When Pt3AgSi6 (R-3m) is calculated with MACE-MPA-0 (machine-learned potential), the bulk modulus B is 113 GPa.